compound, symmetry, observed, functional, result
Y₂SiO₅, "C2/c, no. 15", Y2SiO5 (monoclinic C2/c): density 4.44 g/cm³ (single crystal), HSE, calculated least direct gap 6.25 eV; density 4.19 g/cm³; energy above competing phases 27 meV/atom
Bi₂P₄O₁₃, "C2/c, no. 15", -, HSE, calculated least direct gap 6.38 eV; calculated band gap with spin-orbit coupling 5.33 eV; density 4.62 g/cm³; energy above competing phases -15 meV/atom
La2ZnO4, Pnma, -, HSE, calculated least direct gap 4.44 eV
InAsO3, R3m, -, HSE, calculated least direct gap 4.95 eV; density 5.06 g/cm³; energy above competing phases 33 meV/atom
CsUO3F, P21/m, -, HSE, calculated least direct gap 4.07 eV
Mg₂ZnAs₂, "P3m1, no. 156", -, HSE, calculated least direct gap 1.48 eV
MgAl₂SiN₄, "Pc, no. 7", -, HSE, calculated least direct gap 5.50 eV; density 3.22 g/cm³; energy above competing phases 27 meV/atom
skutterudite Co₂Ge₃S₃, "R3̄, no. 148", -, HSE, calculated least direct gap 1.40 eV; calculated band gap with spin-orbit coupling 1.19 eV
Bi3InS6, P21/m, -, HSE, calculated least direct gap 1.89 eV; calculated band gap with spin-orbit coupling 1.36 eV
Ca3PbS4, Pmmm, -, HSE, calculated least direct gap 2.82 eV; calculated band gap with spin-orbit coupling 2.06 eV
CaNbF₆, "R3̄m, no. 166", -, HSE, calculated least direct gap 2.33 eV; density 2.70 g/cm³; energy above competing phases -29 meV/atom
NaCH₂ON₅·2H₂O, "C2/c, no. 15", -, HSE, calculated least direct gap 5.06 eV
CaSnO3, Pnma, "band gap 4.4 eV (orthorhombic perovskite), density 5.572 g/cm³ (perovskite type, X-ray cell volume)", HSE, calculated least direct gap 4.32 eV; calculated band gap with spin-orbit coupling 4.23 eV; density 5.57 g/cm³; energy above competing phases -9 meV/atom
AsS₂, "C2, no. 5", -, HSE, calculated least direct gap 2.50 eV; calculated band gap with spin-orbit coupling 2.19 eV
Ti(CO₃)₂, "P2₁/c, no. 14", -, HSE, calculated least direct gap 3.59 eV
Li2PbI4, Cmmm, -, HSE, calculated least direct gap 3.63 eV